Computed values

Crystal & Space group & Functional & Remark & Maximum zone-center phonon frequency (no LO-TO splitting) [cm-1] \\
\hline
Ta2Nb2C3Si & R3m & MACE-MPA-0 (machine-learned potential) & without LO-TO splitting & 612 \\